{"compound": "α-cristobalite SiO2 (101) with silanol number αOH = 4.9 nm⁻² (single silanols)", "system": "C atom (in a molecule with no bond to the surface; bonded to 3 H and N; one of 2 alike) of intact adsorbed SiH3(NMe2), surface coverage 0.61 nm⁻²", "method": "PBEsol ΔSCF on r²SCAN+rVV10 geometries", "remark": "not checked against measurements", "core-level C 1s binding-energy shift (relative to C bonded to 3 H and N in gaseous SiH3(NMe2)) [eV]": -0.10}
{"compound": "free-standing rs-MgO(100) (bulk space group Fm-3m, thickness of 7 cation layers)", "system": "3×3 lateral cell (79 Å²), no adsorbates, 1 substitutional Ba at Mg sites, dopants in the film centre", "method": "one-shot HSE06 on r²SCAN+rVV10 orbitals and geometries", "remark": "not checked against measurements; the k-mesh can miss a band edge", "mean ionization potential (IP) of the top and bottom surfaces [eV]": 5.71, "average electron affinity (EA) of the top and bottom surfaces [eV]": 1.17, "computed bandgap energy (counting any surface states) [eV]": 4.55}
{"compound": "H-terminated AlN(0001) apart from the reaction site", "system": "reaction InCH3(g) + NH2* → NH(InH(CH3))* (insertion in a surface bond) at a surface Al atom, three out of four top-layer atoms carry H, as does an Al next to the site, 1.00 nm² simulation cell", "method": "RPBE//r²SCAN+rVV10", "remark": "not checked against measurements; the surface rearranged as it relaxed", "adsorption energy of the reactant before it reacts (negative values mean binding) [eV]": -1.68, "ΔE_rxn from the separated reactants to the product [eV]": -0.54}
{"compound": "3.12 cat.% Y + 3.12 cat.% Gd co-doped tetragonal ZrO2 (P42/nmc) with compensating O vacancies on 1.56% of O sites", "system": "stress-free, Zr30YGdO63 SQS supercell, one configuration", "method": "GGA-PBEsol", "remark": "not checked against measurements", "shortest lattice parameter of the pseudocubic cell [angstrom]": 5.086, "intermediate edge length of the pseudocubic cell [angstrom]": 5.094, "long-axis lattice parameter of the pseudocubic cell [angstrom]": 5.161}
{"compound": "bare GaAs(110) surface", "system": "surface Ga atom (bonded to 3 As, and to O of the adsorbate; 0.2 Å below the adsorbate-free surface's top heavy atom) beside the adsorbed product of the step H2O → OH* + H* (H2O dissociates at a bond to H), surface coverage 0.74 nm⁻²", "method": "HSE06 ΔSCF on r²SCAN+rVV10 geometries", "remark": "its lab check passed, but had no case like this; its calibration, in a metal, may not carry over; the product may have lower forms", "Ga 2p3/2 BE (vs. E_vac of the adsorbate-free surface, one-point calibration to experiment) [eV]": 1121.63}
{"compound": "ZrO2:Er (Pca2₁, 6.25% cation-site substitution, 1.56% of O sites vacant for charge balance)", "system": "(001) film, -2% biaxial strain, Zr30Er2O63 SQS cell, homogeneous polarization switching with polar and spacer layers interchanged", "method": "r²SCAN+rVV10", "remark": "not checked against measurements", "polarization switching barrier [meV per formula unit]": 37.2, "reaction energy of polarization switching, E_final − E_initial, without dopant rearrangement [meV per formula unit]": 20.9, "½ΔP on switching, c-axis component [μC/cm²]": 53.6}
{"compound": "aqueous-phase oxidation of InCl2(H2O)-SbH2 (a model cluster for InSb) with Br2 at the In-Sb bond", "system": "with 3 extra water molecules treated explicitly, 1 mol L⁻¹ etchant, oxidation via a multistep mechanism", "method": "ωB97M-V/C-PCM//B3LYP-D4", "remark": "this method missed its lab check; rough, as its top isn't a saddle; the metal has fewer neighbors than in many solids, so may react far more easily than its film; the metal may hold too few waters; ωB97M-V's barriers on metals are below measured ones", "Gibbs free energy barrier at 25 °C (largest rise from the reactants or any preceding minimum) [kJ mol⁻¹]": 26.6, "log10 of the Eyring rate constant per bond (s⁻¹) at 25 °C and 1 M etchant": 8.1}
{"compound": "zero-bias MIM junction of FE Hf0.5Zr0.5O2(001) (Pca2_1) with Mo(110) on both sides", "system": "8 cation planes, ordered alloy film, bcc Mo strained in-plane to the film, monodomain with abrupt interfaces, P from cubic fluorite, top electrode's first atomic layer swapped entirely for Nb, down-polarized (away from the top interface)", "method": "TASK on r²SCAN+rVV10 geometries", "remark": "not checked against measurements", "change in the top-interface n-type Schottky barrier height relative to the unmodified interface [eV]": -0.56}